Computed values

- AgBiZrS4 [#74], (011) slab, top layer half a plane of Bi, then Ag: r2SCAN surface energy γ 0.31 J/m^2